DFT results

## Ir(111), with a quarter layer of O in fcc hollows (2×2), C atom (bonded to 3 H and N; C-N 1.46 Å; one of 3 alike) of intact adsorbed Al(NMe2)3, coverage 0.98 per nm²
RPBE ΔSCF on r2SCAN+rVV10 geometries results
remark: its lab check passed, but had no case like this
C 1s core-level binding energy (CLBE, Fermi-level reference, aligned to one measured peak): 285.39 eV

## bare Si0.5Ge0.5(100), with buckled dimers (p(2×2)), C atom (in C8H13Pt; bonded to 3 H and C) of reacted Pt(MeCp)Me3 (split into C8H13Pt (on Ge and Si) and CH3 (on Si)), coverage 0.82 per nm²
PBEsol ΔSCF on r2SCAN+rVV10 geometries results
remark: its lab check passed, but had no case like this; one random arrangement of the alloy; other products may be lower
C 1s binding energy (referenced to the vacuum level of the adsorbate-free surface, calibrated to one measured line): 290.14 eV

## α-cristobalite SiO2(101) with 4.9 single silanols per nm², C atom (in a molecule with no bond to the surface; bonded to 4 C) of intact adsorbed dicobalt hexacarbonyl tert-butylacetylene, coverage 0.61 per nm²
HSE06 ΔSCF on r2SCAN+rVV10 geometries results
remark: its lab check passed, but had no case like this
C 1s binding energy (referenced to the vacuum level of the adsorbate-free surface, calibrated to one measured line): 290.72 eV

## pristine (010) facet of β-phase Ga₂O₃, C atom (in C4H12NSi; bonded to 3 H and Si; one of 2 alike) of reacted SiMe2(NMe2)2 (split into C4H12NSi (on Ga and O) and C2H6N (on Ga)), coverage 0.73 per nm²
HSE06 ΔSCF on r2SCAN+rVV10 geometries results
remark: its lab check passed, but had no case like this; the surface is metastable, as it has a lower form; other products may be lower
C 1s binding energy (referenced to the vacuum level of the adsorbate-free surface, calibrated to one measured line): 290.50 eV